{"compound": "scheelite-type TcAgO₄", "method": "HSE06", "theoretical bandgap [eV]": 2.75}
{"compound": "PtIrSi₃", "space_group": "Pnma", "method": "r²SCAN", "density [g/cm³]": 10.16, "ΔE vs. competing phases [meV/atom]": 104, "cohesive energy (E_coh) [eV per atom]": 5.89, "total density of states (TDOS) at EF [per eV per atom]": 0.30}